Calculated properties

crystal	case	method	remark	result
isolated neutral Ag–Re atom pair	lowest state found, impact parameter b = 0, vs. E$_{cm}$	scalar-relativistic Hartree-Fock	not checked against measurements	minimum internuclear distance at a collision energy of 300 eV 0.969 Å; minimum internuclear distance at a collision energy of 1000 eV 0.734 Å; minimum internuclear distance at a collision energy of 3000 eV 0.540 Å
Sc-doped wurtzite GaN with Sc on 25% of cation sites	zero stress, single Ga$_{36}$Sc$_{12}$N$_{48}$ SQS, monodomain state	HSE06 hybrid DFT	not checked against measurements	C11 307 GPa; C12 139 GPa; C13 118 GPa; C33 273 GPa; C44 85 GPa
gas-phase reaction ZnCl(StBu) → ZnCl + StBu	-	a collision-limit estimate on CCSD(T)//PBE0-D3(BJ)	not checked against measurements	upper bound on log10(k∞/s⁻¹) at 200 °C -19.7; upper bound on log10(k∞/s⁻¹) at 300 °C -13.0; upper bound on log10(k∞/s⁻¹) at 400 °C -8.3
SiIN(CH3)2 adsorbed on Si-terminated ZrSi2(021) (axes c < a < b)	-	rev-vdW-DF2	-	shortest bond between an Si atom of the adsorbate and an Si atom of the surface 2.39 Å; shortest Si–Zr bond length between adsorbate and surface 3.30 Å; intra-adsorbate C–N bond length 1.46 Å; intra-adsorbate N–Si bond length 1.72 Å; intra-adsorbate Si–I bond length 2.60 Å